zirconium titanium carbide ZrTiC (C2/m, monoclinic)
functional: r2SCAN
average QTAIM atomic volume of Zr: 17.4 Å3
average QTAIM atomic volume of Ti: 13.6 Å3
average QTAIM atomic volume of C: 14.7 Å3

Ce2 Cs2 S3 Te1 (P3m1, trigonal)
functional: r2SCAN+rVV10
average QTAIM atomic volume of Cs: 38.2 Å3
average QTAIM atomic volume of Ce: 21.5 Å3
average QTAIM atomic volume of Te: 46.0 Å3
average QTAIM atomic volume of S: 34.8 Å3

silver cobalt telluride AgCoTe2 (R-3m, rhombohedral)
functional: r2SCAN+rVV10
average QTAIM atomic volume of Ag: 29.2 Å3
average QTAIM atomic volume of Co: 11.8 Å3
average QTAIM atomic volume of Te: 28.3 Å3

CaCo4Zn8 (I4/mmm)
functional: r2SCAN
average QTAIM atomic volume of Ca: 12.7 Å3
average QTAIM atomic volume of Co: 13.6 Å3
average QTAIM atomic volume of Zn: 14.5 Å3

Y3PdO6 (R-3)
functional: r2SCAN
average QTAIM atomic volume of Y: 12.9 Å3
average QTAIM atomic volume of Pd: 13.7 Å3
average QTAIM atomic volume of O: 14.8 Å3

magnesium cadmium plutonium oxide Mg2CdPuO6 (R3, rhombohedral)
functional: r2SCAN+U
average QTAIM atomic volume of Mg: 4.8 Å3
average QTAIM atomic volume of Cd: 14.2 Å3
average QTAIM atomic volume of Pu: 14.0 Å3
average QTAIM atomic volume of O: 14.0 Å3

BaScZn10 intermetallic (Pmmm, orthorhombic)
functional: r2SCAN
average QTAIM atomic volume of Ba: 25.5 Å3
average QTAIM atomic volume of Sc: 13.2 Å3
average QTAIM atomic volume of Zn: 17.2 Å3

strontium gallium antimonide Sr3Ga2Sb4 (C2/c, monoclinic)
functional: r2SCAN+rVV10
average QTAIM atomic volume of Sr: 21.5 Å3
average QTAIM atomic volume of Ga: 20.2 Å3
average QTAIM atomic volume of Sb: 46.4 Å3

La2AsTe (P4/mmm)
functional: r2SCAN+rVV10
average QTAIM atomic volume of La: 23.9 Å3
average QTAIM atomic volume of As: 38.4 Å3
average QTAIM atomic volume of Te: 40.0 Å3

C10H16O2 (P21, monoclinic)
functional: r2SCAN+rVV10
average QTAIM atomic volume of C: 8.3 Å3
average QTAIM atomic volume of H: 6.3 Å3
average QTAIM atomic volume of O: 15.1 Å3

Co3Rh2Ir4 intermetallic (C2/m, monoclinic)
functional: r2SCAN
average QTAIM atomic volume of Co: 10.0 Å3
average QTAIM atomic volume of Rh: 13.6 Å3
average QTAIM atomic volume of Ir: 15.3 Å3

O12 Rb1 Ta3 Te2 (Pbcm, orthorhombic)
functional: r2SCAN
average QTAIM atomic volume of Rb: 24.2 Å3
average QTAIM atomic volume of Ta: 9.2 Å3
average QTAIM atomic volume of Te: 17.9 Å3
average QTAIM atomic volume of O: 14.5 Å3

C12H12B2N4 (P21/c, monoclinic)
functional: r2SCAN+rVV10
average QTAIM atomic volume of C: 10.4 Å3
average QTAIM atomic volume of H: 5.6 Å3
average QTAIM atomic volume of B: 7.7 Å3
average QTAIM atomic volume of N: 16.4 Å3

hafnium nickel arsenide Hf2Ni3As3 (Pnma, orthorhombic)
functional: r2SCAN
average QTAIM atomic volume of Hf: 13.7 Å3
average QTAIM atomic volume of Ni: 11.9 Å3
average QTAIM atomic volume of As: 19.2 Å3

Sc5HfIn6 intermetallic (Immm, orthorhombic)
functional: r2SCAN
average QTAIM atomic volume of Sc: 13.7 Å3
average QTAIM atomic volume of Hf: 20.8 Å3
average QTAIM atomic volume of In: 29.3 Å3

silver scandium fluoride Ag3ScF7 (Cm, monoclinic)
functional: r2SCAN
average QTAIM atomic volume of Ag: 18.2 Å3
average QTAIM atomic volume of Sc: 8.2 Å3
average QTAIM atomic volume of F: 13.1 Å3

strontium gold silicide Sr2Au6Si3 (P-62m, hexagonal)
functional: r2SCAN
average QTAIM atomic volume of Sr: 17.6 Å3
average QTAIM atomic volume of Au: 24.7 Å3
average QTAIM atomic volume of Si: 15.0 Å3

lanthanum yttrium uranium oxide LaYUO6 (P-31c, trigonal)
functional: r2SCAN
average QTAIM atomic volume of La: 19.9 Å3
average QTAIM atomic volume of Y: 12.8 Å3
average QTAIM atomic volume of U: 14.4 Å3
average QTAIM atomic volume of O: 16.1 Å3

Li2LaYSe4 (P2/m)
functional: r2SCAN
average QTAIM atomic volume of Li: 4.2 Å3
average QTAIM atomic volume of La: 21.4 Å3
average QTAIM atomic volume of Y: 15.3 Å3
average QTAIM atomic volume of Se: 38.1 Å3

LiPr(SO4)2 (P21/c)
functional: r2SCAN
average QTAIM atomic volume of Li: 3.3 Å3
average QTAIM atomic volume of Pr: 16.6 Å3
average QTAIM atomic volume of S: 3.4 Å3
average QTAIM atomic volume of O: 16.0 Å3

YCrOSe2 (C2/m)
functional: r2SCAN
average QTAIM atomic volume of Y: 13.7 Å3
average QTAIM atomic volume of Cr: 10.0 Å3
average QTAIM atomic volume of O: 12.6 Å3
average QTAIM atomic volume of Se: 25.9 Å3

Nb5Pt4Cu (P4/mmm)
functional: r2SCAN
average QTAIM atomic volume of Nb: 13.6 Å3
average QTAIM atomic volume of Pt: 19.0 Å3
average QTAIM atomic volume of Cu: 14.8 Å3

lanthanum indium germanide La2In3Ge3 (Pmmm, orthorhombic)
functional: r2SCAN
average QTAIM atomic volume of La: 22.1 Å3
average QTAIM atomic volume of In: 25.1 Å3
average QTAIM atomic volume of Ge: 25.3 Å3

Mg4In3Bi intermetallic (Pmma, orthorhombic)
functional: r2SCAN
average QTAIM atomic volume of Mg: 8.7 Å3
average QTAIM atomic volume of In: 37.9 Å3
average QTAIM atomic volume of Bi: 42.7 Å3

MnCu4Au5 intermetallic (P4/mmm, tetragonal)
functional: r2SCAN
average QTAIM atomic volume of Mn: 10.8 Å3
average QTAIM atomic volume of Cu: 10.9 Å3
average QTAIM atomic volume of Au: 18.9 Å3

Li2 Mn3 O8 Sb1 (P-1, triclinic)
functional: r2SCAN+U
average QTAIM atomic volume of Li: 3.4 Å3
average QTAIM atomic volume of Mn: 8.1 Å3
average QTAIM atomic volume of Sb: 8.9 Å3
average QTAIM atomic volume of O: 14.3 Å3

D019 Mn3Ga (P63/mmc)
functional: r2SCAN
average QTAIM atomic volume of Mn: 13.7 Å3
average QTAIM atomic volume of Ga: 17.1 Å3

Np1 O1 Se1 (P4/nmm, tetragonal)
functional: r2SCAN
average QTAIM atomic volume of Np: 17.1 Å3
average QTAIM atomic volume of O: 10.8 Å3
average QTAIM atomic volume of Se: 25.3 Å3

Sr2AuZn3 intermetallic (Fmmm, orthorhombic)
functional: r2SCAN
average QTAIM atomic volume of Sr: 20.3 Å3
average QTAIM atomic volume of Au: 33.9 Å3
average QTAIM atomic volume of Zn: 25.2 Å3

Ge1 In2 Te4 Y1 (P2/m, monoclinic)
functional: r2SCAN+rVV10
average QTAIM atomic volume of Y: 16.5 Å3
average QTAIM atomic volume of In: 25.1 Å3
average QTAIM atomic volume of Ge: 21.2 Å3
average QTAIM atomic volume of Te: 38.8 Å3

TaCoIrPt (Pmmm)
functional: r2SCAN
average QTAIM atomic volume of Ta: 11.8 Å3
average QTAIM atomic volume of Co: 10.8 Å3
average QTAIM atomic volume of Ir: 17.3 Å3
average QTAIM atomic volume of Pt: 17.4 Å3

YRh4ZnGa2 intermetallic (P4/mmm, tetragonal)
functional: r2SCAN
average QTAIM atomic volume of Y: 12.3 Å3
average QTAIM atomic volume of Rh: 17.6 Å3
average QTAIM atomic volume of Zn: 10.8 Å3
average QTAIM atomic volume of Ga: 12.7 Å3